Computed values

When triclinic Mo₂Ag₂O₇ (ε_biax = +2% in the (100) plane) is calculated with r2SCAN+rVV10, the energy relative to the unstrained structure is 2.622 meV/atom and the mean in-plane normal stress in the tension-positive convention is 1.550 GPa. We ran PBEsol+D3 on CsClF (I4/mmm) and found that its frequency of the lowest Γ-point optical mode (negative values denote imaginary frequencies) is 36.76 cm-1. We ran DFT-LDA on MgZn5S5Se (P3m1) and found that its hole effective mass mh* harmonically averaged over directions is 0.403 m0. When V₃Ta₃N₁₀ (Amm2) (biaxially strained by +1% in the (001) plane, cell otherwise fixed) is calculated with DFT (r2SCAN), the theoretical minimum direct band gap is 0.769 eV.